Calculations on LiMg2AlS4 (Pmn21) with r2SCAN yield an energy above hull of 11 meV/atom, a cohesive energy of 4.12 eV/atom and a density of 2.05 g/cm³. Calculations on monoclinic K$_3$LiNp$_2$S$_6$ (C2/m) with r²SCAN+rVV10 yield a mean Bader charge (K) of 0.80 e, a mean Bader charge (Li) of 0.92 e, a mean Bader charge (Np) of 2.06 e and a mean Bader charge (S) of -1.24 e.